DFT results

When a Ga atom (bonded to 4 O; 3.14 Å from the defect) at an O vacancy (charge 0; the missing O was bonded to 3 Ga; nearest metals Ga at 1.5 Å, Ga at 1.7 Å, Ga at 2.4 Å, Ga at 3.1 Å and Ga at 3.4 Å) in a-GaZnO (Ga:Zn = 5:1) is calculated with HSE06 on r²SCAN geometries (remark: such values missed their lab check; a learned potential made the glass), the nuclear quadrupole coupling constant C_Q of ⁷¹Ga is 17.8 MHz.